Simulation summary

titanium (P6$_3$/mmc), Li$_{i}$ diffusion / optB86b-vdW on r2SCAN geometries (remark: the same calculation in r2SCAN missed its lab check; a lower path may be missing) / energy of the highest saddle above the substitutional guest 2.01 eV